Gallium on a ruthenium site at a coherent twin boundary (CTB) on (111) in Ru in No. 225 was studied in PBEsol on r²SCAN geometries (remark: not checked against measurements; the reference site may not be converged), where its segregation energy at the site closest to the fault plane (negative = bound) equals 0.134 eV and its ΔE_seg (most favorable site near the fault, negative = segregation favored) equals -0.064 eV.
Within PBEsol on r²SCAN geometries, carbon interstitial at an intrinsic-type stacking fault with (111) fault plane in Rh in No. 225 (remark: not checked against measurements) is found to have a defect–fault interaction energy at the energetically preferred fault site, negative if attractive of 0.205 eV and a ΔE_seg (most favorable site near the fault, negative = segregation favored) of 0.013 eV.
substitutional B at the Co site 0.9 Å below the Co/Si-terminated CoSi(100) surface (structural relaxation displaces boron from the site) was studied in r²SCAN+rVV10 on rescaled rev-vdW-DF2 geometries (remark: the same calculation in rev-vdW-DF2 missed its lab check on pure metals; the slab may have a lower magnetic state), where its energy of segregation from the corresponding site 4.3 Å deep to this site (negative if favorable) equals -1.19 eV.
Within PBEsol on rescaled r²SCAN geometries (VASP), Be on In's site at the intrinsic stacking fault on (111) in InP in F-43m (charge -1) (remark: not checked against measurements; uncertain by about 0.005 eV from the potential step across the fault) is found to have a dopant segregation energy at the site closest to the fault plane, taken from the side of the polar fault with the lower dopant energy, negative values meaning segregation is favored of 0.053 eV and a dopant segregation energy at the most favorable site near the fault, taken from the side of the polar fault with the lower dopant energy, negative values meaning segregation is favored of 0.030 eV.
Within RPBE on r²SCAN geometries, Ge substituting for Ru at the (112) antiphase boundary in RuAl in No. 221 (shift vector 1/2[11-1], laterally offset from the ideal fault structure) (remark: not checked against measurements; may be too low, as whole planes slid) is found to have a segregation energy at the site closest to the fault plane (negative = bound) of -0.794 eV.
Within BEEF-vdW on rescaled rev-vdW-DF2 geometries, one tungsten atom incorporated on the scandium sublattice in the outermost plane of the scandium-terminated (010) face of ScSi (axes c < a < b) (remark: the same calculation in rev-vdW-DF2 missed its lab check on pure metals; reference state: run without spin, though it may be magnetic) is found to have an energy of segregation from the corresponding site 4.8 Å deep to this site (negative if favorable) of 0.55 eV.
Ga on Si's site at the triple Shockley stacking fault (5,3) on (0001) in SiC in P63mc (4H polytype, Zhdanov numbers counted towards the Si face, charge -1) was studied in PBEsol on rescaled r²SCAN geometries (VASP) (remark: not checked against measurements; uncertain by about 0.01 eV from the potential step across the fault), where its segregation energy (on the site nearest the fault plane, negative if bound, from the bulk's hexagonal site, from the side of the polar fault on which the guest's energy is lower) equals 0.141 eV and its segregation energy (on the lowest site near the fault, negative if bound, from the bulk's hexagonal site, from the side of the polar fault on which the guest's energy is lower) equals 0.066 eV.
Within r2SCAN, O dopant at an N lattice site, cation-plane coherent TB on (111), in TiN in No. 225 (remark: not checked against measurements; the reference site may not be converged) is found to have a segregation energy at the site closest to the fault plane (negative = bound) of -0.062 eV and a Δγ per 1% of sites (dilute random solution estimate) of -1.6 mJ/m².
Within RPBE on r²SCAN geometries, gold replacing platinum at the intrinsic stacking fault on the (111) plane in Pt in No. 225 (remark: not checked against measurements) is found to have a segregation energy at the site closest to the fault plane (negative = bound) of -0.067 eV.
Within RPBE on rescaled rev-vdW-DF2 geometries, Ge_Ir in IrSi(011) (Si-terminated, site depth 0.6 Å) (indexed with b < a < c, Ge off-site after relaxation) (remark: the same calculation in rev-vdW-DF2 missed its lab check on pure metals; metastable, as the impurity lies lower away from the site; reference state: a whole plane shifted sideways, so it may depend on the slab's size) is found to have an energy of segregation from the corresponding site 3.5 Å deep to this site (negative if favorable) of -1.13 eV.
Pd substituting for Nb at the unstable stacking fault for 1/2[1-11] slip on (110) in Nb in No. 229 was studied in PBEsol on r²SCAN geometries (remark: not checked against measurements), where its segregation energy at the site closest to the fault plane (negative = bound) equals 0.202 eV and its ΔE_seg (most favorable site near the fault, negative = segregation favored) equals 0.064 eV.
Hf substituting for Cu at the unstable stacking fault for 1/6[11-2] slip on (111) in Cu in No. 225 was studied in RPBE on r²SCAN geometries (remark: not checked against measurements), where its segregation energy at the site closest to the fault plane (negative = bound) equals -0.100 eV.
Sc substituting for Al at the (110) antiphase boundary in NiAl in No. 221 (shift vector 1/2[1-11], laterally offset from the ideal fault structure) was studied in r2SCAN (remark: not checked against measurements), where its segregation energy at the site closest to the fault plane (negative = bound) equals -0.136 eV.
Indium on a tantalum site at a coherent twin boundary (CTB) on (112) in Ta in No. 229 (after in-plane rigid-body translation from the ideal configuration) was studied in RPBE on r²SCAN geometries (remark: not checked against measurements), where its segregation energy at the site closest to the fault plane (negative = bound) equals -0.034 eV.
Within PBEsol on r²SCAN geometries, substitutional S solute on the N site at the (0001) deformation fault (I2) in GaN in No. 186 (charge state +1) (remark: not checked against measurements) is found to have a dopant segregation energy at the site closest to the fault plane, taken from the side of the polar fault with the lower dopant energy, negative values meaning segregation is favored of 0.029 eV and a dopant segregation energy at the most favorable site near the fault, taken from the side of the polar fault with the lower dopant energy, negative values meaning segregation is favored of -0.006 eV.
Within HSE06 on r²SCAN geometries, thallium replacing boron at the intrinsic stacking fault on the (111) plane in BN in No. 216 (charge state 0) (remark: not checked against measurements) is found to have a segregation energy at the site closest to the fault plane (negative = bound) of -0.535 eV.